[r2SCAN+rVV10] a-Al2O3 slab with 7.2 surface OH per nm², reaction [C4H9O3P]H* + Mo(NtBu)2(NMe2)2 → [C4H9O3P]Mo(NtBu)2(NMe2)* + HNMe2 (Mo(NtBu)2(NMe2)2 = bis(tert-butylimido)bis(dimethylamido)molybdenum) at a full inhibitor layer of butylphosphonic acid (bound by BuPO3H2 + OH* → PC4H10O3* + H2O; 5.4 per nm²), surface cell area 1.11 nm² (remark: not checked against measurements; one patch of a glass that a learned potential made; the reference layer relaxed to a lower form; the slab has a lower form): ETS relative to the separated reactants = 0.38 eV
[optB88-vdW//r2SCAN+rVV10] amorphous SiO2 with 4.1 OH per nm², reaction [C2H2N3]* + HfCl4 → Cl* + [C2H2N3]HfCl3 at a full inhibitor layer of 1,2,4-triazole (bound by triazole + OH* → C2H2N3* + H2O; 3.4 per nm²), less one molecule per cell,, 1.45 nm² cell (remark: not checked against measurements; one patch of a glass that a learned potential made; the slab has a lower form): ETS relative to the separated reactants = -0.22 eV, activation barrier from the adsorbed state = 1.44 eV, ΔE_rxn (separated reactants → adsorbed products) = -1.32 eV, energy of the separated products relative to the separated reactants = 0.31 eV
[rev-vdW-DF2//r2SCAN+rVV10] amorphous Si3N4 with 4.3 NH2 and 4.3 NH per 100 Å² of surface, reaction N-H* + HfCl4 → N-HfCl3* + HCl at a full inhibitor layer of 1,2-ethanedithiol (bound by ethanedithiol + NH2* → C2H5S2* + NH3; 3.4 per nm²), less one molecule per cell,, surface cell area 1.16 nm² (remark: not checked against measurements; a lower path may exist; an unconfirmed saddle; its edge-sharing tetrahedra may be unusually reactive; one patch of a glass that a learned potential made; the reference layer relaxed to a lower form; the slab has a lower form): ETS relative to the separated reactants = 0.49 eV, activation barrier from the adsorbed state = 1.51 eV, ΔE‡ shift of the TS level by the inhibitor (inhibited − uninhibited, best site on each) = 1.55 eV
[rev-vdW-DF2//r2SCAN+rVV10] clean (0001) surface of ruthenium, reaction [C2H4S2]H* + Ru(EtCp)2 → [C2H4S2]Ru(EtCp)* + EtCpH (Ru(EtCp)2 = bis(ethylcyclopentadienyl)ruthenium) at a full inhibitor layer of 1,2-ethanedithiol (bound by ethanedithiol → C2H5S2* + ½ H2; 3.2 per nm²), surface cell area 1.57 nm² (remark: not checked against measurements): ETS relative to the separated reactants = 1.41 eV, activation barrier from the adsorbed state = 2.08 eV, ΔE_rxn (separated reactants → adsorbed products) = 0.60 eV
[r2SCAN+rVV10] a-HfO2 slab with 6.7 surface OH per nm², reaction [C2H3O2]* + Ru(EtCp)2 → EtCp* + [C2H3O2]Ru(EtCp)* (Ru(EtCp)2 = bis(ethylcyclopentadienyl)ruthenium) at a full inhibitor layer of acetic acid (bound by AcOH + OH* → C2H3O2* + H2O; 6.7 per nm²), less one molecule per cell,, surface cell area 1.19 nm² (remark: not checked against measurements; from a constrained structure, not a true saddle; one patch of a glass that a learned potential made): ETS relative to the separated reactants = 3.93 eV, activation barrier from the adsorbed state = 4.61 eV
[r2SCAN+rVV10] clean (110) surface of tungsten, reaction HfCp(OMe)3 → C8H13HfO3* + H* (by C-H scission; HfCp(OMe)3 = (cyclopentadienyl)trimethoxohafnium) at a full inhibitor layer of aniline (bound by aniline → C6H6N* + ½ H2; 2.0 per nm²), surface cell area 1.48 nm² (remark: not checked against measurements): ETS relative to the separated reactants = -0.48 eV, activation barrier from the adsorbed state = 0.64 eV, ΔE‡ shift of the TS level by the inhibitor (inhibited − uninhibited, best site on each) = 2.81 eV, ΔE_rxn (separated reactants → adsorbed products) = -1.32 eV